crystal  space group  case  theory  remark  result
decomposition of MoOCl* into MoO* and Cl* over the Mo/Si-terminated (110) facet of MoSi2 in its tetragonal phase  -  -  rev-vdW-DF2  this method missed its lab check  intrinsic activation energy of the surface step, from the adsorbed reactant 1.85 eV
titanium trialuminide  I4/mmm  interstitial He (He_{i}) diffusion, highest saddle point for diffusion in the (001) plane, He coordinated by 3 Al  r2SCAN meta-GGA  -  lower He vibrational frequency ħω normal to the jump path in a rigid host lattice 56 meV; ħω of He (stiffer of two modes perpendicular to the path, fixed host) 66 meV
Ta(110) with 7.3 F per nm² on its terrace  -  etch step *TaOF2 + *F → TaOF3(g) (the Ta is an adatom, and takes F from the terrace), 1.23 nm² cell  rev-vdW-DF2//r2SCAN+rVV10  not checked against measurements; its electronic state is in doubt; the saddle may be that of another motion  forward activation energy 0.57 eV; max_(i<j) (Ej − Ei) along the reaction path, including desorption 2.81 eV
InN (11-20) surface, otherwise clean  -  reaction H2(g) + CH3* → H* + CH4(g) (exchange with a surface group; the molecule's H atom bonds to the surface group's C atom, and the rest of the molecule stays on the surface) at a surface In atom, neighbouring N site occupied by H, cell area 1.40 nm²  rev-vdW-DF2//r2SCAN+rVV10  not checked against measurements  adsorption energy before reaction (negative if bound) -0.08 eV; reaction energy ΔE, separated reactants → separated products 0.06 eV; product-complex energy relative to the separated reactants (products adsorbed, not yet desorbed) -0.18 eV; energy cost of desorbing the gaseous product from the surface 0.24 eV
amorphous GaZnO_x (Ga/Zn = 1/2)  -  Zn atom (bonded to 5 O at 1.95 to 2.26 Å), pristine structure from quench run 4  HSE06 on r2SCAN geometries  such values missed their lab check; a learned potential made the glass  C_Q(⁶⁷Zn) 22.0 MHz
rutile tin(IV) oxide  -  defect pair of a F dopant on an O site and a Zn dopant on a Sn site, charge 0, spin 1/2, about Cs symmetry, nucleus: Sn with 6 O at 2.01 to 2.14 Å, 2.14 Å from the atom with the most spin  PBEsol on HSE06 geometries  the isotropic part lacks core polarization  isotropic ¹¹⁹Sn hyperfine coupling constant A_iso 166 MHz; A_dip(¹¹⁹Sn) (A∥ = A_iso + 2A_dip) 3.69 MHz
the first transition state in the aqueous cleavage of the Si-N bond of SiF3-NHSi(CH3)3 (a cluster model of SiCN) by water  -  3 further explicit waters, in pure water, associative path; at this point: Si-O forms  ωB97M-V/SMD//B3LYP-D4  -  Wiberg bond order (WBO) of the silicon–nitrogen bond to the leaving group 0.87; q_IAO(central Si) 2.00 e; net atomic charge of the leaving N from IAO population analysis -1.18 e; bond order (Wiberg) of the nascent Si–O bond 0.22
β-ZrF4(100) with one added ZrF4 unit  -  reaction ZrH* + 3 F* → ZrHF3(g) at the added Zr atom (originally bonded to 6 F), cell area 1.54 nm²  r2SCAN+rVV10  not checked against measurements  energy cost of releasing the etch product from the surface into the gas phase 1.99 eV
lone W adatom on the Ge-alloyed Mo(110) surface, with Ge in 25% of top-layer sites  -  -  transition-state theory on PBEsol with r2SCAN+rVV10's prefactor  not checked against measurements; the added element's arrangement is assumed; the prefactor is assumed, and may be tenfold off  adatom-surface atom exchange rate per path at 25 °C 950000 s⁻¹; adatom-surface atom exchange rate per path at 100 °C 1.8e+07 s⁻¹; adatom-surface atom exchange rate per path at 250 °C 5e+08 s⁻¹; adatom-surface atom exchange rate per path at 400 °C 3.2e+09 s⁻¹
decomposition of adsorbed SiH3N(CH3)2 to adsorbed N(CH3)2 and adsorbed SiH3 on Si/Ti-terminated Ti5Si3(0001)  -  -  harmonic transition-state theory on optB88-vdW//rev-vdW-DF2  the same calculation in rev-vdW-DF2 missed its lab check on barriers; the program warned about an electronic state; it probably has a faster way to split  log10 k_fwd (s⁻¹) at 200 °C 7.2; log10 k_fwd (s⁻¹) at 300 °C 8.2; log10 k_fwd (s⁻¹) at 400 °C 9.0; log10 of the backward rate constant in site⁻¹ s⁻¹ at 300 °C and unit coverages 4.1; log10 γ at 300 °C, γ = reaction probability per gas-surface collision 0.0
the reaction AlH(CH3)I* → Al(CH3)I* + H* on Al/Cu-terminated θ-CuAl2(101)  -  -  harmonic transition-state theory on optB88-vdW//rev-vdW-DF2  the same calculation in rev-vdW-DF2 missed its lab check on barriers  log10 k_fwd (s⁻¹) at 200 °C 11.5; log10 k_fwd (s⁻¹) at 300 °C 11.9; log10 k_fwd (s⁻¹) at 400 °C 12.1; log10 of the backward rate constant in site⁻¹ s⁻¹ at 300 °C and unit coverages 10.7; log10 γ at 300 °C, γ = reaction probability per gas-surface collision 0.0
tantalum(III) nitride  P-6m2  interstitial Ar (Ar_{i}) diffusion, resting state: Ar_N + kicked-out N  r2SCAN meta-GGA  not checked against measurements; the small cell strains the interstitial, raising its energy; a lower, broken-up form of the interstitial isn't counted; the small cell strains the saddle, raising its energy; a lower path may have been missed; reaching this path from the most stable site may cost more  [001] migration barrier ΔE_mig without zero-point vibrational energy (ZPVE) 2.72 eV; migration energy Em along [001] including zero-point energy 2.71 eV
zincblende gallium monoarsenide  -  defect pair of a N dopant on an As site and a S dopant on an As site, charge 0, spin 1/2, about Cs symmetry, nucleus: Ga with 4 As at 2.45 to 2.47 Å, 4.36 Å from the atom with the most spin, mean of 2 alike  PBEsol on HSE06 geometries  this charge is never the stable one; probably depends on the cell's size  N↑ − N↓ in the atom's Voronoi cell 0.013 electrons
gas-phase protolysis WH2Cp2 + (CH3)2NNH2 → WH(CH3N(CH3)NH)Cp2 + H2  -  -  transition-state theory with Eckart tunneling on ωB97M-V//ωB97X-D3(BJ)  this method missed its lab check on rates  log10 of the per-collision reaction probability at 100 °C in the high-pressure limit -43.2; log10 of the per-collision reaction probability at 200 °C in the high-pressure limit -35.3; log10 of the per-collision reaction probability at 300 °C in the high-pressure limit -30.2; log10 of the per-collision reaction probability at 400 °C in the high-pressure limit -26.5
Ge on Si's site near the interface of HfO2/SiO2 on Si(001)  -  0.7 Å into the amorphous SiO2 from interface 2, the first interface of SiO2 with HfO2, at a site bonded to 4 O, Fermi level at the VBM of Si, against Ge and Si  HSE06 hybrid DFT  one site in one model; includes a wider rearrangement of the stack; not converged with the cell's size; not checked against measurements  formation energy of the -1 charge state 4.40 eV; formation energy of the -2 charge state 4.03 eV
gas-phase reaction CH3C(CH3)NCHCH2 → CH3C(CH3)N + CH2CH  -  -  r2SCAN+rVV10//PBE0-D3(BJ)  not checked against measurements  reaction enthalpy at 298 K 343.9 kJ mol⁻¹